First-principles data

At the HISS+SOC level, La₃KCs₂Te₅Se in P1, triclinic (remark: doubtful: it includes the strain energy of another functional's geometry) shows an energy of mixing ΔE_mix (reference states: Cs₂KLa₃Te₆ and Cs₂KLa₃Se₆, both in space group C2/m) of 4.515 meV/atom.